{"formula": "amorphous In-Ga-Zn oxide (In:Ga:Zn = 4:1:1)", "case": "Zn atom (bonded to 4 O; 3.86 Å from the defect) at an O vacancy holding two H (charge 0; as two H on metals; the missing O was bonded to 3 In and 1 Zn; nearest metals In at 2.2 Å, Zn at 2.2 Å, In at 2.3 Å, In at 2.5 Å and Ga at 3.2 Å)", "xc": "r2SCAN meta-GGA", "remark": "not checked against measurements; a learned potential made the glass; with the core hole its sign may differ", "initial-state Zn 1s binding-energy shift (relative to its element's mean in the defect-free film) [eV]": 0.06, "initial-state Zn 1s binding-energy shift (relative to the same atom without the defect) [eV]": 0.07}
{"formula": "amorphous Ga-Zn-O with Ga:Zn = 1:1", "case": "Zn atom (bonded to 4 O; 3.53 Å from the defect) (the lower in shift of 2 such) at an O vacancy holding one H (charge -1; as H on metal; the missing O was bonded to 2 Ga and 1 Zn; nearest metals Ga at 1.7 Å, Ga at 2.0 Å, Zn at 2.2 Å, Ga at 3.6 Å and Ga at 3.6 Å)", "xc": "r2SCAN meta-GGA", "remark": "not checked against measurements; a learned potential made the glass; metals trap two of the electrons; without the cell's charged background, about 0.2 eV higher per unit of positive charge; with the core hole its sign may differ", "initial-state Zn 1s binding-energy shift (relative to its element's mean in the defect-free film) [eV]": -0.55, "initial-state Zn 1s binding-energy shift (relative to the same atom without the defect) [eV]": -0.19}
{"formula": "amorphous In-Zn oxide (In:Zn = 1:5)", "case": "Zn atom (bonded to 4 O; to 3 O without the defect; 3.40 Å from the defect) at interstitial H (charge -1; as H on metal; nearest metals Zn at 1.7 Å, Zn at 1.7 Å, Zn at 1.7 Å, Zn at 3.3 Å and Zn at 3.4 Å)", "xc": "r2SCAN meta-GGA", "remark": "not checked against measurements; a learned potential made the glass; usually not the lowest form at this charge; without the cell's charged background, about 0.2 eV higher per unit of positive charge; with the core hole its sign may differ", "initial-state Zn 1s binding-energy shift (relative to its element's mean in the defect-free film) [eV]": -0.07, "initial-state Zn 1s binding-energy shift (relative to the same atom without the defect) [eV]": -0.96}
{"formula": "amorphous In-Ga-Zn oxide (In:Ga:Zn = 1:1:2)", "case": "Zn atom (bonded to 4 O; 3.62 Å from the defect) at an O vacancy (charge +2; the missing O was bonded to 1 Ga and 3 Zn; nearest metals Zn at 1.7 Å, Zn at 2.4 Å, Ga at 2.4 Å, Zn at 3.0 Å and Ga at 3.3 Å)", "xc": "r2SCAN meta-GGA", "remark": "not checked against measurements; a learned potential made the glass; includes a lasting rearrangement of the glass; without the cell's charged background, about 0.2 eV higher per unit of positive charge; with the core hole its sign may differ", "initial-state Zn 1s binding-energy shift (relative to its element's mean in the defect-free film) [eV]": 0.06, "initial-state Zn 1s binding-energy shift (relative to the same atom without the defect) [eV]": -0.08}
{"formula": "amorphous phase of In-Ga-Zn-O with 5:1:3 cation stoichiometry", "case": "Zn atom (neighbours O at 2.03, 2.06, 2.08 and 2.13 Å; H at 1.68 Å; nearest metal In at 2.88 Å; 1.68 Å from the defect) at interstitial H (charge -1; as H on metal; nearest metals Zn at 1.7 Å, In at 1.9 Å, In at 2.7 Å, In at 3.3 Å and Ga at 3.3 Å)", "xc": "r2SCAN meta-GGA", "remark": "not checked against measurements; a learned potential made the glass; usually not the lowest form at this charge; without the cell's charged background, about 0.2 eV higher per unit of positive charge; with the core hole its sign may differ", "initial-state Zn 1s binding-energy shift (relative to its element's mean in the defect-free film) [eV]": 0.29, "initial-state Zn 1s binding-energy shift (relative to the same atom without the defect) [eV]": -0.09}
{"formula": "amorphous In-Zn-O with In:Zn = 1:2", "case": "Zn atom (neighbours O at 1.98, 1.99, 2.17 and 2.20 Å; H at 1.67 Å; nearest metal Zn at 2.92 Å; 1.67 Å from the defect) at interstitial H (charge -1; as H on metal; nearest metals Zn at 1.7 Å, Zn at 2.0 Å, In at 2.0 Å, In at 2.8 Å and Zn at 3.3 Å)", "xc": "r2SCAN meta-GGA", "remark": "not checked against measurements; a learned potential made the glass; it may ionize in a larger cell; usually not the lowest form at this charge; without the cell's charged background, about 0.2 eV higher per unit of positive charge; with the core hole its sign may differ", "initial-state Zn 1s binding-energy shift (relative to its element's mean in the defect-free film) [eV]": 0.08, "initial-state Zn 1s binding-energy shift (relative to the same atom without the defect) [eV]": -0.07}
{"formula": "amorphous Ga-Zn-O with Ga:Zn = 1:2", "case": "Zn atom (bonded to 4 O; 3.76 Å from the defect) at an O vacancy (charge 0; the missing O was bonded to 1 Ga and 3 Zn; nearest metals Zn at 1.4 Å, Ga at 1.7 Å, Zn at 2.5 Å, Zn at 2.7 Å and Zn at 2.8 Å)", "xc": "r2SCAN meta-GGA", "remark": "not checked against measurements; a learned potential made the glass; with the core hole its sign may differ", "initial-state Zn 1s binding-energy shift (relative to its element's mean in the defect-free film) [eV]": -0.15, "initial-state Zn 1s binding-energy shift (relative to the same atom without the defect) [eV]": -0.03}
{"formula": "amorphous In-Zn-O with In:Zn = 1:1", "case": "Zn atom (bonded to 4 O; 3.96 Å from the defect) at an O vacancy (charge +2; the missing O was bonded to 4 In; nearest metals In at 1.7 Å, In at 2.5 Å, In at 2.7 Å, In at 2.7 Å and Zn at 3.5 Å)", "xc": "r2SCAN meta-GGA", "remark": "not checked against measurements; a learned potential made the glass; the structure isn't a minimum in HSE06; without the cell's charged background, about 0.2 eV higher per unit of positive charge; with the core hole its sign may differ", "initial-state Zn 1s binding-energy shift (relative to its element's mean in the defect-free film) [eV]": 0.39, "initial-state Zn 1s binding-energy shift (relative to the same atom without the defect) [eV]": 0.24}
{"formula": "amorphous In-Ga-Zn oxide (In:Ga:Zn = 3:2:1)", "case": "Zn atom (neighbours O at 1.87, 1.89 and 2.01 Å; nearest metal Zn at 3.18 Å; 2.47 Å from the defect) at an O vacancy (charge +2; the missing O was bonded to 1 In, 1 Ga and 2 Zn; nearest metals Ga at 2.3 Å, Zn at 2.3 Å, Zn at 2.5 Å, In at 2.6 Å and Zn at 3.1 Å)", "xc": "r2SCAN meta-GGA", "remark": "not checked against measurements; a learned potential made the glass; without the cell's charged background, about 0.2 eV higher per unit of positive charge; with the core hole its sign may differ", "initial-state Zn 1s binding-energy shift (relative to its element's mean in the defect-free film) [eV]": 0.90, "initial-state Zn 1s binding-energy shift (relative to the same atom without the defect) [eV]": 0.99}
{"formula": "amorphous In-Ga-Zn oxide (In:Ga:Zn = 2:1:3)", "case": "Zn atom (bonded to 4 O; 3.78 Å from the defect) at an O vacancy (charge +2; the missing O was bonded to 1 In, 1 Ga and 2 Zn; nearest metals Zn at 2.1 Å, Zn at 2.3 Å, In at 2.4 Å, Ga at 2.4 Å and Zn at 3.3 Å)", "xc": "r2SCAN meta-GGA", "remark": "not checked against measurements; a learned potential made the glass; without the cell's charged background, about 0.2 eV higher per unit of positive charge; with the core hole its sign may differ", "initial-state Zn 1s binding-energy shift (relative to its element's mean in the defect-free film) [eV]": -0.01, "initial-state Zn 1s binding-energy shift (relative to the same atom without the defect) [eV]": 0.26}
{"formula": "amorphous In-Ga-Zn oxide (In:Ga:Zn = 5:1:6)", "case": "Zn atom (bonded to 5 O; 3.81 Å from the defect) at an O vacancy holding one H (charge +1; as H on metal; the missing O was bonded to 3 In; nearest metals In at 2.1 Å, In at 2.3 Å, In at 2.5 Å, Zn at 3.4 Å and In at 3.5 Å)", "xc": "r2SCAN meta-GGA", "remark": "not checked against measurements; a learned potential made the glass; without the cell's charged background, about 0.2 eV higher per unit of positive charge; with the core hole its sign may differ", "initial-state Zn 1s binding-energy shift (relative to its element's mean in the defect-free film) [eV]": 0.12, "initial-state Zn 1s binding-energy shift (relative to the same atom without the defect) [eV]": 0.03}
{"formula": "amorphous In-Zn-O with In:Zn = 2:1", "case": "Zn atom (bonded to 4 O; 2.87 Å from the defect) at interstitial H (charge -1; as a hydroxyl; nearest metals Zn at 2.4 Å, In at 2.5 Å, Zn at 2.8 Å, Zn at 2.8 Å and Zn at 2.9 Å)", "xc": "r2SCAN meta-GGA", "remark": "not checked against measurements; a learned potential made the glass; it may ionize in a larger cell; metals trap two of the electrons, and in HSE06 such forms are almost never as stable as charge +1; includes a lasting rearrangement of the glass; without the cell's charged background, about 0.2 eV higher per unit of positive charge; with the core hole its sign may differ", "initial-state Zn 1s binding-energy shift (relative to its element's mean in the defect-free film) [eV]": 0.22, "initial-state Zn 1s binding-energy shift (relative to the same atom without the defect) [eV]": 0.06}
{"formula": "amorphous phase of In-Ga-Zn-O with 3:1:1 cation stoichiometry", "case": "Zn atom (bonded to 4 O; 3.70 Å from the defect) at interstitial H (charge -1; as a hydroxyl; nearest metals Zn at 2.6 Å, In at 2.9 Å, In at 2.9 Å, Ga at 3.0 Å and In at 3.1 Å)", "xc": "r2SCAN meta-GGA", "remark": "not checked against measurements; a learned potential made the glass; it may ionize in a larger cell; metals trap two of the electrons, and in HSE06 such forms are almost never as stable as charge +1; without the cell's charged background, about 0.2 eV higher per unit of positive charge; with the core hole its sign may differ", "initial-state Zn 1s binding-energy shift (relative to its element's mean in the defect-free film) [eV]": 0.22, "initial-state Zn 1s binding-energy shift (relative to the same atom without the defect) [eV]": -0.11}
{"formula": "amorphous Ga-Zn oxide (Ga:Zn = 2:1)", "case": "Zn atom (bonded to 4 O; 3.49 Å from the defect) at an O vacancy with one H 4.1 Å away (charge -1; as H on metal; the missing O was bonded to 2 Ga and 1 Zn; the metals nearest to the vacant site are Zn at 1.3 Å, Ga at 1.4 Å, Ga at 2.5 Å, Ga at 3.3 Å and Ga at 3.7 Å)", "xc": "r2SCAN meta-GGA", "remark": "not checked against measurements; a learned potential made the glass; metals trap two of the electrons; includes a lasting rearrangement of the glass; without the cell's charged background, about 0.2 eV higher per unit of positive charge; with the core hole its sign may differ", "initial-state Zn 1s binding-energy shift (relative to its element's mean in the defect-free film) [eV]": -0.06, "initial-state Zn 1s binding-energy shift (relative to the same atom without the defect) [eV]": 0.11}
{"formula": "amorphous Ga-Zn-O with Ga:Zn = 1:5", "case": "Zn atom (bonded to 3 O; to 4 O without the defect; 1.53 Å from the defect) at an O vacancy (charge 0; the missing O was bonded to 1 Ga and 2 Zn; nearest metals Ga at 1.5 Å, Zn at 1.5 Å, Zn at 2.2 Å, Zn at 3.2 Å and Zn at 3.6 Å)", "xc": "r2SCAN meta-GGA", "remark": "not checked against measurements; a learned potential made the glass; with the core hole its sign may differ", "initial-state Zn 1s binding-energy shift (relative to its element's mean in the defect-free film) [eV]": 0.45, "initial-state Zn 1s binding-energy shift (relative to the same atom without the defect) [eV]": 0.90}
{"formula": "amorphous In-Zn-O with In:Zn = 1:3", "case": "Zn atom (bonded to 4 O; 3.71 Å from the defect) at an O vacancy holding one H (charge +1; as H on metal; the missing O was bonded to 1 In and 3 Zn; nearest metals Zn at 1.8 Å, In at 2.1 Å, Zn at 2.5 Å, Zn at 2.6 Å and Zn at 2.9 Å)", "xc": "r2SCAN meta-GGA", "remark": "not checked against measurements; a learned potential made the glass; without the cell's charged background, about 0.2 eV higher per unit of positive charge; with the core hole its sign may differ", "initial-state Zn 1s binding-energy shift (relative to its element's mean in the defect-free film) [eV]": -0.28, "initial-state Zn 1s binding-energy shift (relative to the same atom without the defect) [eV]": 0.05}